trigonal MgTiCl6 in P-3, No. 147 was studied in PBEsol, where its energy relative to the ordered R-3 structure equals -30.30 meV/atom.
CdLa2MnO6 in R3 (R3 order with 43% unlike pairs) was studied in MACE-MPA-0 (machine-learned potential), where its energy relative to the ordered R-3 structure equals 60.42 meV/atom.